First-principles data

At the LDA level, the strontium calcium magnesium chloride Sr$_2$CaMgCl$_8$ [#71] (remark: doubtful: it includes the strain energy of another functional's geometry) shows an energy of mixing from SrCaCl4 and SrMgCl4 in the Cmmm structure of 1.649 meV/atom.